Calculated properties

## C7H11NO4 (P21)
r2SCAN+rVV10 shifted to the HSE06 gap results
n(0): 1.63
electronic contribution to the dielectric constant: 2.65
index of refraction at 589 nm: 1.64
zero-frequency electronic birefringence Δn(0): 0.118
birefringence at 589 nm: 0.125
Abbe's number: 61